Calculated properties

Ir (Fm-3m), vacancy-trapped sulfur, vacancies in equilibrium, under 1 bar each of H2S and H2, if no compound forms; RPBE on rescaled r2SCAN geometries (remark: not checked against measurements); common logarithm of the equilibrium S-to-host atom ratio in solid solution at 100 °C -37.5; common logarithm of the equilibrium S-to-host atom ratio in solid solution at 400 °C -21.4; common logarithm of the equilibrium S-to-host atom ratio in solid solution at 800 °C -13.8
Pd (Fm-3m), interstitial S, under 1 bar each of H2S and H2, if no compound forms; PBEsol on rescaled r2SCAN geometries (remark: not checked against measurements; run without spin, though r2SCAN would give the crystal moments); common logarithm of the equilibrium S-to-host atom ratio in solid solution at 100 °C -8.1; common logarithm of the equilibrium S-to-host atom ratio in solid solution at 400 °C -5.8; common logarithm of the equilibrium S-to-host atom ratio in solid solution at 800 °C -4.6